Simulation summary

amorphous In-Ga-Zn oxide (In:Ga:Zn = 3:2:1), O atom (neighbours Ga at 1.82 Å (which has 3 O), In at 2.15 Å (5 O), In at 2.20 Å (6 O); 3.65 Å from the defect) at an O vacancy holding one H (charge 0; as H on metal; the missing O was bonded to 1 In, 1 Ga and 2 Zn; nearest metals Zn at 1.9 Å, Ga at 1.9 Å, Zn at 2.4 Å, In at 2.4 Å and Ga at 2.6 Å) by DFT-r2SCAN (remark: not checked against measurements; a learned potential made the glass; this form is never the stable one in HSE06) -> ¹⁷O isotropic hfcc -27.2 MHz, principal value of A(¹⁷O) with the smallest magnitude -14.5 MHz, intermediate-magnitude principal value of the ¹⁷O hyperfine tensor -14.5 MHz, ¹⁷O HFC tensor principal value of greatest magnitude -52.5 MHz
initially bare Au(111), after adsorbing 27.5 F per nm², reaction F(g) → F(surface), 0.87 nm² cell by r2SCAN+rVV10 (remark: this method missed its lab check; a rebuilt layer, which a real surface needn't reach) -> integral reaction energy at this coverage, averaged from zero coverage -2.55 eV
the reaction H2O* + I* → HI* + OH* on Al-terminated Ni2Al3(10-11) by harmonic transition-state theory on optB88-vdW//rev-vdW-DF2 (remark: the same calculation in rev-vdW-DF2 missed its lab check on barriers) -> log10 of the reverse rate constant in s⁻¹ at 300 °C, per site at unit coverages 11.8
perovskite BaTiO3 with 2 Ca for Ba and 2 Zr for Ti in 8 formula units, one quasi-random cell, stress-free, space group Cm by r2SCAN+rVV10 (remark: not checked against measurements; its symmetry isn't settled) -> average bond length at the Ca sites 2.561 Å, minimum Ca bond distance d_min 2.398 Å, Ca effective coordination number 7.1, largest Ca displacement magnitude u_max from ideal positions 0.54 Å, average bond length at the Ba sites 2.860 Å, minimum Ba bond distance d_min 2.780 Å
acetic acid adsorbed on β-Si3N4(0001) with 6.0 Cl and 6.0 NH per nm², coverage 0.67 per nm², intact by r2SCAN+rVV10 (remark: not checked against measurements) -> ΔE_ads (negative means binding) -0.30 eV
reaction CH3* → CH2* + H* on Si-terminated NbSi2(10-12) precovered with 7.8 CH3 per nm², cell cross-section 1.53 nm^2 by RPBE//rev-vdW-DF2 (remark: the surface itself rearranges; the layer rearranges into a higher form than its reference, and a lower one may exist; may include a further rebuilding of the surface) -> E_a from the adsorbed reactant 0.79 eV, difference in gas-referenced transition-state energy between the covered and clean surfaces (covered − clean) 0.80 eV
bare rutile SnO2(110), ordered monolayer of the phosphonic acid C11H23O3P (R-PO(OH)2 → RPO3H* + H*, R = undec-10-enyl, H* on a surface anion) by r2SCAN+rVV10 on rev-vdW-DF2 geometries (remark: not checked against measurements; sensitive to the slab's thickness; a small difference, which magnifies errors; at one density or more, not every molecule is bonded to the surface; at one density or more, protons moved, so the layer isn't quite the equation's product; at one density or more, a proton has passed between the heads, so the equation gives their average form) -> differential reaction energy per molecule from 3.11 to 4.66 molecules/nm² (negative = favorable) -2.0 eV
baddeleyite-type hafnia, nearest-neighbor N_O–V_O pair, O sites: CN = 3 to Hf, d_avg = 2.08 Å, and CN = 3 to Hf, d_avg = 2.08 Å, M = 1 μB (q = +2), 0 μB (q = +1), metastable at q = +1 by HISS (remark: one charge is never the lowest (negative U)) -> configuration-coordinate difference ΔQ between the q = +2 and q = +1 equilibrium geometries 3.17 amu^½ Å, ΔR_max between charge states +2 and +1 0.14 Å